Q: What does PBE0+D4 give for w-boron nitride (+3% [0001] uniaxial strain, lateral dimensions fixed)?
A: The calculated band gap Eg is 7.28 eV.
When unstrained BN (phase not stated) is measured, the band gap is 6.0 eV (indirect).

Q: What does PBEsol give for O8 Ti3 V1 (Cmmm, #65) (ε_biax = +2.4% in the (001) plane, all other strains zero)?
A: The calculated band gap Eg is 0.00 eV.

Q: What does PBE give for Hf3 Se8 Zr1 (Amm2, #38)?
A: The calculated band gap Eg is 0.17 eV.

Task: estimate the PBEsol result for Br3 I3 K2 Se1 (R3m, #160).
Answer: calculated band gap Eg 0.86 eV

Q: What does TPSS give for V5B2Si T2 phase (-2% (001) biaxial strain)?
A: The calculated band gap Eg is 0.00 eV.

Q: What does PBE give for Ge3Si7 (Imm2) (-1.5% biaxial strain in the (001) plane)?
A: The calculated band gap Eg is 0.35 eV.
As measured, Si0.7Ge0.3 (alloy, amorphous) has an optical gap of 1.55 eV (film, hydrogenated (a-Si1-xGex:H), glow discharge).

Task: estimate the RPBE result for Ag3 Cu3 In2 (Pmm2, #25).
Answer: calculated band gap Eg 0.00 eV

Task: estimate the LDA result for Hf1 Ni2 Si4 Zr1 (Pm, #6) (+3% (001) biaxial strain).
Answer: calculated band gap Eg 0.00 eV